At the PET-MAD-S 1.6 (machine-learned potential) level, Al2 F8 Hf1 in C2/m (in the unit cell of HfGa$_2$F$_8$) shows an arithmetic mean of the Voigt and Reuss shear moduli of 30.55 GPa, a modulus of elasticity (Hill average) of 73.92 GPa, a VRH Poisson's ratio of 0.210, a polycrystalline longitudinal sound velocity of 4.468 km s⁻¹, a speed of sound (shear waves, polycrystal) of 2.708 km s⁻¹ and a θ$_D$^el of 370.3 K. According to MACE-MPA-0 (machine-learned potential), Cu1 Fe2 Ta3 in P4/mmm has an arithmetic mean of the Voigt and Reuss shear moduli of 35.57 GPa, a modulus of elasticity (Hill average) of 99.82 GPa, a second-order elastic constant C$_{11}$ of 236.5 GPa, a second-order elastic constant C$_{12}$ of 172.7 GPa, a second-order elastic constant C$_{13}$ of 169.2 GPa and a second-order elastic constant C$_{33}$ of 161.7 GPa. In experiments on Si2 Ti1 (Fddd), the shear modulus is 115 GPa and the Young's modulus is 260 GPa. According to PET-OMat-S (machine-learned potential), Si2 Ti1 in P6$_4$22 has an arithmetic mean of the Voigt and Reuss shear moduli of 94.60 GPa, a modulus of elasticity (Hill average) of 229.9 GPa, a second-order elastic constant C$_{11}$ of 271.6 GPa, a second-order elastic constant C$_{12}$ of 42.63 GPa, a second-order elastic constant C$_{13}$ of 67.08 GPa and a second-order elastic constant C$_{33}$ of 323.4 GPa. At the PET-OMat-S (machine-learned potential) level, Cd4Zn4Se7Te in Pmm2 shows an arithmetic mean of the Voigt and Reuss shear moduli of 20.01 GPa, a modulus of elasticity (Hill average) of 52.61 GPa, a VRH Poisson's ratio of 0.315, a polycrystalline longitudinal sound velocity of 3.746 km s⁻¹, a speed of sound (shear waves, polycrystal) of 1.947 km s⁻¹ and a θ$_D$^el of 215.3 K.